Calculated properties

According to r2SCAN meta-GGA, one N atom replacing one O atom in a-InGaZnO4 (O site, first coordination shell in the undefected structure: 2 Ga (1.89, 1.89 Å) + 1 In (2.20 Å)) (remark: a learned potential made the glass; not checked against measurements, and a related check on crystals missed; a single hole may be bound too weakly; one site in one model) has a transition level below conduction band (+1/0) of 0.50 eV, a transition level below conduction band (0/-1) of 0.30 eV, a transition level above valence band (+1/0) of 0.79 eV and a transition level above valence band (0/-1) of 0.99 eV.